Computed values

Calculations on a Zr atom (in ClZr; bonded to Cl, and to 3 O of the surface) of the adsorbed product of the step O-H* + (O)2ZrCl2* → (O)3ZrCl* + HCl (earlier: ZrCl4 binds at O-H and loses Cl as HCl, then the grafted group loses Cl as HCl to another O-H) on a-SiO2 with OH coverage of 4.1 nm⁻² (surface concentration Γ = 0.69 nm⁻²) with HSE06 ΔSCF on r2SCAN+rVV10 geometries (remark: its lab check passed, but had no case like this; one small patch, and a learned potential made the glass; the surface is metastable, as it has a lower form; its calibration, in a metal, may not carry over; the product may have lower forms; less sure for a transition metal in a compound) yield an EB(Zr 3d5/2) (adsorbate-free surface E_vac = 0, calibrated to one experimental line) of 188.57 eV.

Calculations on a surface Zr atom (bonded to 6 O, and to N of the adsorbate; 0.9 Å below the adsorbate-free surface's top heavy atom; one of 2 alike) beside intact adsorbed Hf(NMe2)4 on bare monoclinic-phase ZrO2 (-111) substrate (surface concentration Γ = 0.75 nm⁻²) with PBEsol ΔSCF on r2SCAN+rVV10 geometries (remark: its lab check passed, but had no case like this; its calibration, in a metal, may not carry over; less sure for a transition metal in a compound) yield an EB(Zr 3d5/2) (adsorbate-free surface E_vac = 0, calibrated to one experimental line) of 186.14 eV.

Calculations on a Zr atom (bonded to 4 F, and to 3 O of the surface) of intact adsorbed ZrF4 on α-Al2O3 (0001) (hydroxylated, bridging OH: 15.3 nm⁻²) (surface concentration Γ = 0.73 nm⁻²) with r2SCAN ΔSCF on r2SCAN+rVV10 geometries (remark: its lab check passed, but had no case like this; its calibration, in a metal, may not carry over; less sure for a transition metal in a compound) yield an EB(Zr 3d5/2) (adsorbate-free surface E_vac = 0, calibrated to one experimental line) of 186.49 eV.

With PBEsol ΔSCF on r2SCAN+rVV10 geometries, we obtain for a Zr atom (bonded to 4 O) of gaseous tetramethoxozirconium (Zr(OMe)4) (isolated molecule) (remark: its lab check passed, but lacked some of these elements; its calibration, in a metal, may not carry over; less sure for a transition metal in a compound) a Zr 3d5/2 BE (vs. E_vac, one-point calibration to experiment) of 186.58 eV.

Calculations on a Zr atom (bonded to 4 Cl, and to 2 O of the surface) of intact adsorbed ZrCl4 on a-InGaZnO4 with OH coverage of 6.9 nm⁻² (surface concentration Γ = 0.86 nm⁻²) with r2SCAN ΔSCF on r2SCAN+rVV10 geometries (remark: its lab check passed, but had no case like this; one small patch, and a learned potential made the glass; the surface is metastable, as it has a lower form; its calibration, in a metal, may not carry over; a bond of the surface opens; less sure for a transition metal in a compound) yield an EB(Zr 3d5/2) (adsorbate-free surface E_vac = 0, calibrated to one experimental line) of 186.49 eV.

Calculations on a Zr atom (bonded to 3 N and 5 C) of intact adsorbed ZrCp(NMe2)3 on uncovered (110) face of molybdenum (surface concentration Γ = 0.89 nm⁻²) with r2SCAN ΔSCF on r2SCAN+rVV10 geometries (remark: its lab check passed, but had no case like this; its calibration, in a metal, may not carry over; less sure for a transition metal in a compound) yield a Zr 3d5/2 core-level binding energy relative to EF (calibrated against one experimental peak) of 180.33 eV.

With r2SCAN ΔSCF on r2SCAN+rVV10 geometries, we obtain for a Zr atom (in C9H17N2Zr; bonded to 2 N and 5 C, and to 3 Ir of the surface) of reacted ZrCp(NMe2)3 (split into C9H17N2Zr (on Ir) and C2H6N (on Ir)) on uncovered (111) face of iridium (surface concentration Γ = 0.98 nm⁻²) (remark: its lab check passed, but had no case like this; its calibration, in a metal, may not carry over; other products may be lower; less sure for a transition metal in a compound) a Zr 3d5/2 core-level binding energy relative to EF (calibrated against one experimental peak) of 180.08 eV.

With PBEsol ΔSCF on r2SCAN+rVV10 geometries, we obtain for a Zr atom (bonded to 4 O) of gaseous tetraethoxozirconium (Zr(OEt)4) (isolated molecule) (remark: its lab check passed, but lacked some of these elements; its calibration, in a metal, may not carry over; less sure for a transition metal in a compound) a Zr 3d5/2 BE (vs. E_vac, one-point calibration to experiment) of 186.39 eV.

With r2SCAN ΔSCF on r2SCAN+rVV10 geometries, we obtain for a Zr atom (in C6H18N3Zr; bonded to 3 N, and to 2 O of the surface) of reacted Zr(NMe2)4 (split into C6H18N3Zr (on Hf and O) and C2H7N (with H from the slab, with no bond to the surface)) on hydroxylated monoclinic HfO2(-111), with 2.3 terminal OH and 2.3 bridging OH per nm² (coverage 0.76 per nm²) (remark: its lab check passed, but had no case like this; its calibration, in a metal, may not carry over; other products may be lower; less sure for a transition metal in a compound) an EB(Zr 3d5/2) (adsorbate-free surface E_vac = 0, calibrated to one experimental line) of 185.76 eV.

Calculations on a Zr atom (in C8H25N4Zr; bonded to 4 N, and to O of the surface) of reacted Zr(NMe2)4 (turned into C8H25N4Zr (with H from the slab, on O)) on Si(100)-(2×1), with one OH and one H on each dimer, and every OH on the same side of the row (coverage 0.85 per nm²) with PBEsol ΔSCF on r2SCAN+rVV10 geometries (remark: its lab check passed, but had no case like this; its calibration, in a metal, may not carry over; other products may be lower; less sure, as electrons probably drifted into a level that the hole pulls down; less sure for a transition metal in a compound) yield an EB(Zr 3d5/2) (adsorbate-free surface E_vac = 0, calibrated to one experimental line) of 184.76 eV.

With PBEsol ΔSCF on r2SCAN+rVV10 geometries, we obtain for a Zr atom (bonded to 4 Cl, and to 2 N of the surface) of intact adsorbed ZrCl4 on amorphous Si3N4 slab terminated by NH2 (4.3 nm⁻²) and NH (4.3 nm⁻²) (surface concentration Γ = 0.86 nm⁻²) (remark: its lab check passed, but had no case like this; one small patch, and a learned potential made the glass; the surface is metastable, as it has a lower form; its calibration, in a metal, may not carry over; less sure, as electrons probably drifted into a level that the hole pulls down; less sure for a transition metal in a compound) an EB(Zr 3d5/2) (adsorbate-free surface E_vac = 0, calibrated to one experimental line) of 185.80 eV.

Calculations on a Zr atom (bonded to 4 N, and to Ru of the surface) of intact adsorbed Zr(NMe2)4 on uncovered (0001) face of ruthenium (surface concentration Γ = 0.99 nm⁻²) with PBEsol ΔSCF on r2SCAN+rVV10 geometries (remark: its lab check passed, but had no case like this; its calibration, in a metal, may not carry over; less sure for a transition metal in a compound) yield a Zr 3d5/2 core-level binding energy relative to EF (calibrated against one experimental peak) of 179.68 eV.

Calculations on a Zr atom (bonded to 4 Cl) of gaseous zirconium tetrachloride (ZrCl4) (single molecule in vacuum) with PBEsol ΔSCF on r2SCAN+rVV10 geometries (remark: its lab check passed, but lacked some of these elements; its calibration, in a metal, may not carry over; less sure for a transition metal in a compound) yield a Zr 3d5/2 BE (vs. E_vac, one-point calibration to experiment) of 188.95 eV.